First-principles data

Crystal	Case	Theory	Remark	Nuclear quadrupole coupling constant C_Q of ⁶⁷Zn [MHz]	Asymmetry η_Q of the quadrupole coupling tensor
amorphous mixed oxide of indium, gallium and zinc in the atomic proportions 10:1:1	Zn atom (bonded to 4 O; 3.20 Å from the defect) at an O vacancy holding one H (charge +1; as H on metal; the missing O was bonded to 3 In; nearest metals In at 2.1 Å, In at 2.3 Å, In at 2.4 Å, In at 2.9 Å and Zn at 3.2 Å)	DFT (r2SCAN)	such values missed their lab check; a learned potential made the glass	27.7	0.20